Simulation summary

Compound	Method	Remark	Thermochemical threshold energy at 0 K [eV]
the gas-phase ion-pair formation e⁻ + MgMe(NH2) → MgMe⁺ + NH2⁻ + e⁻	B2GP-PLYP-D3(BJ)//ωB97X-D3(BJ)	not checked against measurements	9.51
the gas-phase dissociative electron attachment e⁻ + PtF4 → PtF3⁻ + F	B2GP-PLYP-D3(BJ)//ωB97X-D3(BJ)	not checked against measurements	-0.90
dissociative (e,2e) reaction of gas-phase OsOF3 leading to neutral OsF3 and the O⁺ ion	ωB97M-V//ωB97X-D3(BJ)	not checked against measurements	18.90
electron-impact ion-pair formation from gas-phase SbH2I giving SbH2⁺ and I⁻	PBE0-D3(BJ)//ωB97X-D3(BJ)	not checked against measurements	7.92